Calculated properties

| crystal | symmetry | functional | theoretical band-gap energy [eV] |
|---|---|---|---|
| hexagonal CaPt$_6$B$_2$ | P6/mmm | r²SCAN+SOC | 0.0 |